Q: What does HSE give for Si substituting for Al in Ni5Al2Ge [C2/m] (1 in 8)?
A: The density of states within about 0.4 eV of the Fermi energy is 0.352 states/eV per atom.

Task: estimate the optB88-vdW result for Hf5TaRu6 [Immm].
Answer: density of states within about 0.4 eV of the Fermi energy 0.506 states/eV per atom

Q: What does r²SCAN give for AgSbS<sub>3</sub> [No. 12]?
A: The ρ<sub>calc</sub> is 4.492 g/cm^3, the average nearest-neighbour interatomic distance is 2.454 Å, the lattice constant a is 14.14 Å, the cell length b is 3.787 Å, the lattice parameter c is 9.656 Å and the β (conventional cell) is 111.3 °.

Task: estimate the HSE result for LaAu7Zn5 [C2].
Answer: density of states within about 0.4 eV of the Fermi energy 0.317 states/eV per atom

Q: What does HISS give for a (100)-oriented RaI<sub>4</sub> surface [No. 2] (17.4 Å thick)?
A: The calculated electronic band gap is 2.79 eV.

Q: What does HSE give for CoPSe [No. 61]?
A: The arithmetic mean of the Voigt and Reuss shear moduli is 117.8 GPa, the aggregate Young's modulus Y (VRH) is 274.6 GPa, the ν<sub>H</sub> is 0.166, the v<sub>L</sub> (polycrystal) is 6.767 km/s, the transverse wave speed c<sub>T</sub> in a polycrystalline solid is 4.283 km/s and the Debye temperature from elastic constants is 574.5 K.

Q: What does r2SCAN+D3(BJ) give for the Ca<sub>K</sub> defect in CsKO<sub>2</sub> [No. 15] (site fraction 1/8)?
A: The total spin moment m<sub>s</sub> of the cell is 1 μB and the maximum local spin moment is 0.039 μB.

Q: What does rev-vdW-DF2 give for the Fe<sub>Rh</sub> defect in RhCu<sub>2</sub> [No. 164] (site fraction 1/9)?
A: The density of states within about 0.4 eV of the Fermi energy is 0.738 states/eV per atom and the maximum local spin moment is 2.669 μB.

Task: estimate the GGA-PBEsol result for the Pt<sub>Ni</sub> defect in NiGa<sub>5</sub> [No. 140] (site fraction 1/4).
Answer: substitutional energy -0.66 eV

Q: What does r2SCAN+D4 give for SrCaSCl<sub>2</sub> [No. 10]?
A: The V/N is 28.0 Å³ per atom.

Task: estimate the r²SCAN result for the Sb<sub>Te</sub> defect (site 3 of 4) in TaMo<sub>3</sub>S<sub>4</sub>Te<sub>4</sub> [No. 6] (site fraction 1/8).
Answer: density of states within about 0.4 eV of the Fermi energy 0.293 states/eV per atom

Q: What does HSE give for LaYN2 [P4/mmm]?
A: The calculated electronic band gap is 0.51 eV.

Task: estimate the HSE result for La<sub>3</sub>ZnIn<sub>2</sub> [No. 164].
Answer: density of states within about 0.4 eV of the Fermi energy 0.637 states/eV per atom

Q: What does GGA-PBEsol give for Al substituting for Cr in beta-Cr2N [P-31m] (1 in 18)?
A: The substitutional energy is 0.15 eV.

Q: What does GGA-PBEsol give for a (11-20)-oriented Na<sub>2</sub>ScO<sub>6</sub>I surface [No. 148] (11.0 Å thick)?
A: The electron affinity is 5.31 eV.

Task: estimate the EAM (force field) result for PtAuAg<sub>10</sub> [No. 8].
Answer: arithmetic mean of the Voigt and Reuss shear moduli 33.98 GPa, aggregate Young's modulus Y (VRH) 92.15 GPa, ω<sub>max</sub>(Γ) of the simulation cell 186.0 cm⁻¹, mixing enthalpy with respect to Amm2 AuAg<sub>5</sub> and Amm2 PtAg<sub>5</sub> 12.30 meV atom⁻¹, ν<sub>H</sub> 0.356 and v<sub>L</sub> (polycrystal) 3.537 km/s

Task: estimate the r²SCAN result for the H<sub>O</sub> defect (3-fold site) in a sheet of PdSeO<sub>3</sub> (site fraction 1/18) (remark: doubtful).
Answer: ionisation energy 5.26 eV

Q: What does r²SCAN give for Nb<sub>3</sub>B<sub>2</sub> [No. 127]?
A: The density of states within about 0.4 eV of the Fermi energy is 0.303 states/eV per atom.

Q: What does GGA-PBEsol give for the neutral Ta<sub>Nb</sub> defect (site 1 of 2) in TaNb<sub>4</sub>C<sub>5</sub> [No. 166] (cell size N<sub>atoms</sub> = 40)?
A: The density of states within about 0.4 eV of the Fermi energy is 0.349 states/eV per atom.

Task: estimate the r2SCAN+D4 result for a (100)-oriented γ-TeO<sub>2</sub> surface [No. 19] (10.7 Å thick).
Answer: surface energy per unit area 0.74 J/m^2

Q: What does GGA-PBEsol give for a (100)-oriented K<sub>2</sub>CdSnS<sub>4</sub> surface [No. 82] (10.9 Å thick)?
A: The electron affinity is 3.96 eV.

Q: What does HSE give for Se substituting for S in rock-salt ScS [Fm-3m] (12.5% Se)?
A: The density of states within about 0.4 eV of the Fermi energy is 0.356 states/eV per atom.

Task: estimate the r²SCAN result for the Hf<sub>Zr</sub> defect (next to 12 Zr) in MgZr<sub>3</sub> [No. 123] (site fraction 1/27).
Answer: substitutional energy -0.07 eV

Q: What does optB88-vdW give for Ti3Fe3AsP2 [P-62m]?
A: The density of states within about 0.4 eV of the Fermi energy is 0.755 states/eV per atom.